Computed values

Q: What does PBE give for orthorhombic Ag5 Cu1 Sn2 (space group Pmm2) (remark: doubtful: it includes the strain energy of another functional's geometry)?
A: The formation energy is 0.03 eV per atom.